Calculated properties

## SnGe₃Si₈ [P3m1], (0001) in-plane biaxial strain of -2.4%
PBEsol results
strain normal to the (0001) plane: 1.023 %

## InGa3Te2Se2 [P3m1], -2.4% biaxial strain in the (0001) plane
PBE+D3(BJ) results
strain normal to the (0001) plane: 1.308 %

## Cd₅HgS₂Se₄ [P3m1], (0001) in-plane biaxial strain of +0.8%
PBE results
strain normal to the (0001) plane: -0.671 %

## beta-MoSi2 [P6222], +3% biaxial strain in the (0001) plane
PBE results
strain normal to the (0001) plane: -1.663 %

## Al₂SeS [P3m1], (0001) in-plane biaxial strain of -0.8%
PBE+D3(BJ) results
strain normal to the (0001) plane: 0.423 %

## Co₅Pt₂Cu [P3m1], (0001) in-plane biaxial strain of +1.5%
PBEsol results
strain normal to the (0001) plane: -1.093 %

## Sb2S3 [R-3m], -2.4% biaxial strain in the (0001) plane
PBE+D3(BJ) results
strain normal to the (0001) plane: 2.398 %

## BP [P6̄m2], (0001) in-plane biaxial strain of -1%
rev-vdW-DF2 results
strain normal to the (0001) plane: -0.117 %